Computed values

compound	symmetry	case	method	remark	calculated energy separation between the highest filled and lowest empty states [eV]
MgSn2SSe2	P-3m1	Cl incorporated on the S sublattice (ClS), substituted fraction x = 1/4	revPBE	-	0.000
Ge2CSi7	P1	-	r2SCAN	-	0.000
NaLiSb2Se4	Cm	Cd incorporated on the Li sublattice (CdLi), substituted fraction x = 1/4	PBEsol	-	0.000
Ga2PSb	P-4m2	Ge substituting for Ga (site 4 of 5), 12.5% Ge	r2SCAN	-	0.000
ordered W0.75Mo0.25Se2	Pmm2	neutral missing W atom (VW) (site 1 of 3), 24-atom host supercell	PBE+D3(BJ)	doubtful: the moment doesn't fit the electron count, so bands are partly filled on this k-mesh	0.000
Sn4Ge2Se3Te3	Pm	Bi incorporated on the Te sublattice (BiTe) (site 1 of 3), substituted fraction x = 1/6	PBEsol	-	0.000
ordered CoSi0.25Ge0.75	R3	-1% biaxial strain in the (0001) plane ({111} of the parent cubic lattice)	PBE	-	0.000
InGa3Se2S2	P3m1	Sn incorporated on the Ga sublattice (SnGa) (next to 1 Ga and 3 Se), substituted fraction x = 1/12	PBE+D3(BJ)	-	0.000